DFT results

Zr3Ti6CN2 [#12], +1.6% biaxial strain in the (001) plane by r²SCAN+SOC -> calculated bandgap energy 0.00 eV
Ga3Al2P5 [Imm2] by HSE06 hybrid DFT -> calculated bandgap energy 2.28 eV
Mg3O2Se [Cc] by r2SCAN meta-GGA -> calculated bandgap energy 2.48 eV
YOH [#166] by HSE06 hybrid DFT -> calculated bandgap energy 4.07 eV [lab value: YOH (fcc): optical gap = 3.6 eV (film, direct allowed transitions, approximate value)]